DFT results

HSE06 predicts that Al on Zn's site in MgZnO2 (space group Pmc21) (an ordered alloy) has a distance between Al and its nearest neighbor O in the +1 charge state of 1.79 Å and an off-centre displacement of the Al atom at charge +1 of 0.01 Å.